DFT results

Formula  Symmetry  System  Theory  Remark  ¹⁷⁷Hf isotropic hyperfine parameter a_iso [MHz]  ¹⁷⁷Hf anisotropic hyperfine parameter b (A∥ = a + 2b) [MHz]
o-HfO2  Pca2_1, no. 29  Zr-O pair (Zr(Hf)–O(i)), charge +1, spin 1/2, about C1 symmetry, nucleus: Hf with 7 O at 2.03 to 2.25 Å, 4.56 Å from the atom with the most spin  PBEsol on HSE06 geometries  this charge is never the stable one; the electron may be partly the host's own; the isotropic part lacks core polarization  7.69  1.34